chromium tungsten chloride (CrWCl6) in #189, element: W; PBEsol+U+V (U and V by linear response); maximum atomic moment m_max within PBEsol+U+V 2.83 μB
Co4O3(AsO4)2 in P-1, element: Co; PBEsol+U+V (U and V by linear response); maximum atomic moment m_max within PBEsol+U+V 2.75 μB
rubidium iron aluminum fluoride (RbFeAl2F9) in #65, element: Fe; PBEsol+U+V (U and V by linear response); maximum atomic moment m_max within PBEsol+U+V 3.28 μB
KFeO2 in P212121, element: Fe; PBEsol+U+V (U and V by linear response); maximum atomic moment m_max within PBEsol+U+V 3.58 μB
lithium manganese iron oxide (LiMnFe2O4) in #1, element: Fe; PBEsol+U+V (U and V by linear response); maximum atomic moment m_max within PBEsol+U+V 4.18 μB
chromia in #167, element: Cr; PBEsol+U+V (U and V by linear response); maximum atomic moment m_max within PBEsol+U+V 2.46 μB
manganese orthogermanate in #122, element: Mn; PBEsol+U+V (U and V by linear response); maximum atomic moment m_max within PBEsol+U+V 4.09 μB
MnCrSe2Br in #62, element: Cr; PBEsol+U+V (U and V by linear response); maximum atomic moment m_max within PBEsol+U+V 4.51 μB
cesium hexachlorotungstate(IV) in #139, element: W; PBEsol+U+V (U and V by linear response); maximum atomic moment m_max within PBEsol+U+V 1.17 μB
MoBr2F in #63, element: Mo; PBEsol+U+V (U and V by linear response); maximum atomic moment m_max within PBEsol+U+V 1.67 μB
cobalt manganese fluoride (CoMn2F6) in #162, element: Mn; PBEsol+U+V (U and V by linear response); maximum atomic moment m_max within PBEsol+U+V 4.24 μB
rhombohedral double perovskite Sr2CrOsO6, element: Os; PBEsol+U+V (U and V by linear response); maximum atomic moment m_max within PBEsol+U+V 2.36 μB
lithium manganese iron oxide (Li2Mn3Fe2O10) in #8, element: Fe; PBEsol+U+V (U and V by linear response); maximum atomic moment m_max within PBEsol+U+V 3.74 μB
rubidium iron fluoride (RbFeF3) in #65; PBEsol+U+V (U and V by linear response); maximum atomic moment m_max within PBEsol+U+V 3.45 μB
Co2FeO3F in Ima2, element: Co; PBEsol+U+V (U and V by linear response); maximum atomic moment m_max within PBEsol+U+V 3.84 μB
calcium cobalt oxide (Ca4CoO5) in #166, element: Co; PBEsol+U+V (U and V by linear response); maximum atomic moment m_max within PBEsol+U+V 2.66 μB